Within optB88-vdW, hexagonal Ti<sub>4</sub>PbZnN<sub>2</sub> (P-6m2, No. 187) is found to have a density of states within about 0.2 eV of the Fermi level of 0.620 states/eV per atom.

cubic AlFeMnMo (F-43m, No. 216) was studied in PET-OMat-S (machine-learned potential), where its lowest optical phonon at the zone centre (negative if imaginary) equals 173.5 cm⁻¹.

cubic Ir<sub>4</sub>WMo<sub>3</sub>Zr<sub>4</sub>Hf<sub>4</sub> (P-43m, No. 215) (biaxially strained by +3% in the (001) plane, cell otherwise fixed) was studied in PBEsol, where its density of states within about 0.4 eV of the Fermi level equals 0.853 states/eV per atom, its energy relative to the unstrained cell equals 42.73 meV/atom and its mean in-plane stress, positive in tension equals 12.28 GPa.

Within rVV10, monoclinic Ba<sub>2</sub>Ge<sub>2</sub>AsP<sub>3</sub> (C2, No. 5) (ε_[001] = +1.6%, uniaxial) is found to have a calculated band gap of 0.36 eV.

inverse perovskite Sr<sub>3</sub>GeO (Pnma, No. 62) (under biaxial strain of +0.75% in the (001) plane) was studied in PBEsol, where its electron effective mass equals 0.13 electron masses.

tetragonal Ga<sub>5</sub>AlCu<sub>2</sub>Ni<sub>2</sub>Ir<sub>2</sub> (I4mm, No. 107) (at 8 gigapascals) was studied in r2SCAN, where its volume equals 12.5 Å³ per atom.

TaMoFe4 (P-3m1) (+1.2% biaxial strain in the (0001) plane) was studied in r2SCAN, where its density of states within about 0.4 eV of the Fermi level equals 0.947 states/eV per atom, its spin polarisation near the Fermi level equals 0.85 % and its largest spin moment on one atom equals 2.407 μB.

zinc-blende vanadium(II) sulfide was studied in LDA (VWN), where its density of states within about 0.2 eV of the Fermi level equals 0.827 states/eV per atom, its mean Fermi velocity equals 2.837 10⁵ m/s, its spin polarisation near the Fermi level equals 26.58 % and its largest spin moment on one atom equals 1.826 μB.

Within MACE-MPA-0 (machine-learned potential), trigonal NbWHfC<sub>3</sub> (P3m1, No. 156) is found to have a shear modulus (Hill average) of 171.6 GPa, a Young's modulus (Hill average) of 439.4 GPa, an elastic constant C11 of 547.5 GPa, an elastic constant C12 of 200.7 GPa, an elastic constant C13 of 246.1 GPa and an elastic constant C33 of 521.5 GPa.

orthorhombic Cu<sub>2</sub>AuGeTe<sub>4</sub> (Ama2, No. 40) was studied in PBEsol, where its density of states within about 0.4 eV of the Fermi level equals 0.407 states/eV per atom and its energy relative to the I-42m order equals 8.520 meV/atom.

trigonal PtRh<sub>2</sub>In<sub>6</sub> (P-3m1, No. 164) was studied in PBEsol, where its volume equals 20.8 Å³ per atom.

rhombohedral BiInK<sub>2</sub>I<sub>6</sub> (R3, No. 146) was studied in HSE06, where its calculated band gap equals 1.86 eV.

In4SSeTe4 (Cm) was studied in optB88-vdW, where its volume equals 30.5 Å³ per atom.

Within PBEsol, hexagonal GaTa<sub>4</sub>GeC<sub>2</sub> (P-6m2, No. 187) is found to have a volume of 14.0 Å³ per atom.

Within r2SCAN, tetragonal MnCd<sub>4</sub>Se<sub>4</sub>Te (I-4, No. 82) is found to have a volume of 29.2 Å³ per atom.

MnNi12Ag3 (P4/mmm) was studied in r2SCAN, where its magnetic moment equals 0.67 μB per atom.